According to DFT (r2SCAN), interstitial H in HfSiO4 (I41/amd) (charge +1) has a Bader charge of O (one atom 1.0 Å from the defect's centre) of -1.47 e, a Bader charge of O (one atom 1.9 Å from the defect's centre) of -1.50 e, a Bader charge of Si (one atom 2.2 Å from the defect's centre) of 3.18 e, a Bader charge of O (mean over 2 atoms 2.3 Å from the defect's centre) of -1.48 e, a Bader charge of O (one atom 2.4 Å from the defect's centre) of -1.48 e and a Bader charge of O (one atom 2.5 Å from the defect's centre) of -1.49 e. According to r2SCAN+rVV10, Al(OiPr)3 adsorbed on α-cristobalite SiO2(101) with 4.9 single silanols per nm² (coverage 0.61 per nm², intact) (remark: this method missed its lab check; counts from the monomer, though the vapour can be largely dimers) has an adsorption energy (negative if bound) of -2.15 eV. According to CCSD(T)//PBE0-D3(BJ), the gas-phase reaction TeHBr → Te + HBr (remark: not checked against measurements; spin-orbit coupling is treated only roughly) has a reaction enthalpy at 298 K of 107.8 kJ/mol. According to HSE06 ΔSCF on r2SCAN+rVV10 geometries, a Br atom (bonded to Hf; one of 4 alike) of intact adsorbed HfBr4 on Si(100)-(2×1), with one OH and one H on each dimer, and every OH on the same side of the row (coverage 0.85 per nm²) (remark: not checked against measurements) has a core-level Br 3d5/2 binding-energy shift (relative to Br bonded to Hf in gaseous HfBr4) of -2.13 eV.